First-principles data

MgBeGe2AsP3 (space group P1, no. 1) | DFT (PBEsol) | directional harmonic mean hole mass ⟨1/m_h*⟩⁻¹ 0.269 mₑ | Hill shear modulus 40.45 GPa | VRH Young's modulus 102.7 GPa | ω_max(Γ) of the simulation cell 532.6 cm^-1 | mixing energy relative to MgBeGe2P4 and MgBeGe2As4 in the I-4 structure 2.09 meV atom⁻¹ | polycrystalline Poisson's ratio ν (Hill average) 0.270
RbKSc2S4 (space group P-6m2, no. 187) | r2SCAN meta-GGA | directional harmonic mean hole mass ⟨1/m_h*⟩⁻¹ 0.609 mₑ
Ba4CuAuO4Cl2 (space group C2/m) | HISS (remark: doubtful) | directional harmonic mean hole mass ⟨1/m_h*⟩⁻¹ 5.766 mₑ
Li2CaSnTe2Se2 (space group Fmm2, no. 42) | PBEsol+SOC | directional harmonic mean hole mass ⟨1/m_h*⟩⁻¹ 0.470 mₑ
LiNbOsGe (space group F-43m) | SCAN | directional harmonic mean hole mass ⟨1/m_h*⟩⁻¹ 0.445 mₑ
Cs2AcLaS4 (space group P2/m, no. 10) | r2SCAN meta-GGA (remark: doubtful) | directional harmonic mean hole mass ⟨1/m_h*⟩⁻¹ 1.736 mₑ
InAl2P2Sb (space group Cm, no. 8) | MS-B86bl (remark: doubtful) | directional harmonic mean hole mass ⟨1/m_h*⟩⁻¹ 0.244 mₑ
Cs2K2OAt2 (space group I4/mmm, no. 139) | DFT (PBEsol) (remark: doubtful) | directional harmonic mean hole mass ⟨1/m_h*⟩⁻¹ 2.099 mₑ
Ga2AlAsSe2S (space group Cm, no. 8) | TASK | directional harmonic mean hole mass ⟨1/m_h*⟩⁻¹ 0.656 mₑ
ScAl4P5 (space group I-4, no. 82) | HLE17 | directional harmonic mean hole mass ⟨1/m_h*⟩⁻¹ 0.967 mₑ
KAuH2 (space group Immm, no. 71) | r2SCAN meta-GGA | directional harmonic mean hole mass ⟨1/m_h*⟩⁻¹ 0.534 mₑ
RbK2TlCl4 (space group P2/m) | HSE06 hybrid DFT (remark: doubtful) | directional harmonic mean hole mass ⟨1/m_h*⟩⁻¹ 1.864 mₑ